Q: What does r2SCAN meta-GGA give for Zr3SnO8 [I-42m]?
A: The static dielectric constant is 66.